First-principles data

[PET-OMAD-S (machine-learned potential)] Nb2STeSe2, sheet: mixing energy relative to isostructural Nb2SSe3 and Nb2STe3 sheets = -4.998 meV atom⁻¹
[WC] ordered NbS0.5TeSe0.5, sheet (remark: doubtful: it includes the strain energy of another functional's geometry): mixing energy relative to isostructural Nb2SSe3 and Nb2STe3 sheets = -11.99 meV atom⁻¹